{"compound": "Hf₅Fe₂Au", "space_group": "I4/mcm, no. 140", "system": "neutral Au vacancy, 32-atom supercell", "method": "GGA-PBEsol", "near-Fermi-level density of states (DOS, window half-width ≈ 0.4 eV) [states/eV per atom]": 0.919}